First-principles data

formula & system & method & remark & result \\
\hline
amorphous SiO2 with 4.1 OH per nm² & band of the symmetric C-H stretch of CH2 bonded to C and Si (one mode per cell) at the reacting site before the step O-H* + O-Si(nPr)Cl2* → (O)2Si(nPr)Cl* + HCl (earlier: Si(nPr)Cl3 binds at O-H and loses Cl as HCl), 1.5 nm² cell & r2SCAN+rVV10 & such values missed their lab check in r2SCAN+rVV10; one small patch, and a learned potential made the glass & harmonic wavenumber 2995 cm^-1; anharmonic wavenumber estimated from a Morse potential 2866 cm^-1; harmonic freq. (deuterated, H → D) 2179 cm^-1 \\
β-Si$_3$N$_4$(0001) with NH$_2$ and NH coverages of 6.0 and 6.0 nm⁻² & band of the wag of NH2 bonded to Ru and Si (one mode per cell) at the reacting site after the step Ru(dmbd)(CO)3 → Ru(dmbd)(CO)2* + CO (dmbd = 2,3-dimethylbutadiene), 1.5 nm² cell & r2SCAN+rVV10 & such values missed their lab check in r2SCAN+rVV10; the product may have lower forms & harmonic wavenumber 948 cm^-1 \\
Ir(111) with fcc-site O at one-quarter-monolayer coverage in a (2×2) arrangement & band of the bend of CH bonded to two C and Ru (mixed with the C-C stretch of CH bonded to two C and Ru; the highest in wavenumber of 6 such; 2 modes per cell) at the reacting site after the step RuCp2 → Ru(C5H5)* + C5H5*, 1.0 nm² cell & rev-vdW-DF2 & such values missed their lab check in r2SCAN+rVV10; the product may have lower forms & intensity-weighted mean harmonic frequency 1396 cm^-1 \\
hydroxylated ($\bar{1}$11) surface of monoclinic HfO$_2$ with 2.3 terminal OH/nm² and 2.3 bridging OH/nm² & band of the antisymmetric Hf-O stretch of O bonded to two Hf (mixed with the antisymmetric Hf-O stretch of O bonded to three Hf; one mode per cell) at the reacting site after the step O-H* + O-Hf(OH)3* → (O)2Hf(OH)2* + H2O (earlier: HfCl4 binds at O-H and loses Cl as HCl, then H2O replaces the grafted group's Cl with OH, releasing HCl (three times)), 1.3 nm² cell & r2SCAN+rVV10 & such values missed their lab check in r2SCAN+rVV10; the product may have lower forms; less sure, as it couples to atoms that were held & harmonic wavenumber 723 cm^-1; harmonic freq. (deuterated, H → D) 724 cm^-1 \\